Calculated properties

solid Os(C16H20) (C16H20 has SMILES CC(C)(c1ccc[cH-]1)C(C)(C)c1ccc[cH-]1), molecular crystal, space group P21/c, 12 formula units per primitive cell, hypothetical packing copied from the Ru analogue by r²SCAN+rVV10//rev-vdW-DF2 (remark: the same calculation in rev-vdW-DF2 missed its lab check on differences between like compounds) => electronic energy change on sublimation (no vibrational terms) 119.1 kJ/mol, ΔH_subl at 298 K (est., static energy less 2RT) 114.2 kJ/mol